DD-PBE0 on HSE06 geometries predicts that the (V_Si + V_C) complex in 4H-silicon carbide in P6₃mc (4H polytype, charge +1, spin 3/2, on the hexagonal site of C and the hexagonal site of Si, about C3v symmetry, nucleus: Si with 3 C at 1.86 to 1.87 Å, 3.27 Å from the atom with the most spin, mean of 3 alike) (remark: a state with opposed spins is lower; not HSE06's ground state; the isotropic part lacks core polarization) has an isotropic HFCC of ²⁹Si of -1.37 MHz and a ²⁹Si anisotropic hyperfine parameter b (with A∥ = a + 2b) of -0.42 MHz.
HSE06 predicts that the (N_O + B_Si) complex in alpha-quartz silicon dioxide (charge -1, spin 1/2, about C1 symmetry, nucleus: Si with 3 O at 1.63 Å and 1 N at 1.69 Å, 1.69 Å from the atom with the most spin) (remark: the isotropic part lacks core polarization) has an isotropic HFCC of ²⁹Si of 45.4 MHz and a ²⁹Si anisotropic hyperfine parameter b (with A∥ = a + 2b) of -2.12 MHz.
DD-PBE0 on HSE06 geometries predicts that a vacancy of Ge next to a vacancy of Si in zinc-blende SiGe in F-43m (an ordered alloy, charge +1, spin 1/2, about Cs symmetry, nucleus: Si with 3 Ge at 2.42 to 2.54 Å, 3.65 Å from the atom with the most spin, mean of 2 alike) (remark: the isotropic part lacks core polarization) has an isotropic HFCC of ²⁹Si of -28.5 MHz and a ²⁹Si anisotropic hyperfine parameter b (with A∥ = a + 2b) of -1.45 MHz.
r2SCAN on HSE06 geometries predicts that As_Si in β-silicon nitride (charge -2, spin 1/2, about C1 symmetry, nucleus: Si with 4 N at 1.70 to 1.76 Å, 2.91 Å from the atom with the most spin) (remark: this charge is never the stable one; the isotropic part lacks core polarization) has an isotropic HFCC of ²⁹Si of -20.2 MHz and a ²⁹Si anisotropic hyperfine parameter b (with A∥ = a + 2b) of -1.32 MHz.
HSE06 gives As on Si's site next to a vacancy of Si in diamond cubic Si in Fd-3m (charge 0, spin 1/2, about Cs symmetry, nucleus: Si with 4 Si at 2.35 to 2.36 Å, 3.83 Å from the atom with the most spin, mean of 2 alike) (remark: the isotropic part lacks core polarization) an isotropic HFCC of ²⁹Si of -28.4 MHz and a ²⁹Si anisotropic hyperfine parameter b (with A∥ = a + 2b) of -4.78 MHz.
r2SCAN on HSE06 geometries predicts that Al on Si's site next to a vacancy of N in Si2N2O in Cmc21 (charge -1, spin 1/2, about C1 symmetry, nucleus: Si with 1 O at 1.63 Å and 3 N at 1.70 to 1.73 Å, 2.95 Å from the atom with the most spin) (remark: the isotropic part lacks core polarization) has an isotropic HFCC of ²⁹Si of -31.9 MHz and a ²⁹Si anisotropic hyperfine parameter b (with A∥ = a + 2b) of -2.20 MHz.
DD-PBE0 on HSE06 geometries gives a vacancy of O next to a vacancy of O in HfSiO4 in I41/amd (charge +1, spin 1/2, about C2v symmetry, nucleus: Si with 2 O at 1.66 Å, with the most spin) (remark: the isotropic part lacks core polarization) an isotropic HFCC of ²⁹Si of 56.2 MHz and a ²⁹Si anisotropic hyperfine parameter b (with A∥ = a + 2b) of -39.1 MHz.